Simulation summary

[ωB97X-D3(BJ)] SiH2ClNH2 + NH3 → SiH2(NH2)2 + HCl protolysis transition state in the gas phase, singlet path: distance between the H and Cl atoms of the bond being made = 1.88 angstrom, H–Cl Mayer bond order (forming bond) = 0.31
[ωB97X-D3(BJ)] Ta(CH3)3Cl2 + HBr → Ta(CH3)3BrCl + HCl protolysis transition state in the gas phase, singlet path: distance between the H and Cl atoms of the bond being made = 1.56 angstrom, H–Cl Mayer bond order (forming bond) = 0.44
[ωB97X-D3(BJ)] initial complex formed between RhH2Cl and H2 in the gas phase before protolytic cleavage to RhH3 and HCl, singlet: r_H–Cl (bond formed during the reaction) = 3.86 angstrom, H–Cl Mayer BO (bond made in the reaction) = 0.03
[ωB97X-D3(BJ)] VCl4·CH3CH(CH3)OH adduct preceding gas-phase protolysis to V(CH3CH(CH3)O)Cl3 and HCl, doublet: r_H–Cl (bond formed during the reaction) = 2.56 angstrom, H–Cl Mayer BO (bond made in the reaction) = 0.03
[ωB97X-D3(BJ)] the reactant complex of the gas-phase protolysis SnCl2 + HN(CH3)2 → Sn(N(CH3)2)Cl + HCl, singlet: r_H–Cl (bond formed during the reaction) = 2.98 angstrom, H–Cl Mayer BO (bond made in the reaction) = 0.00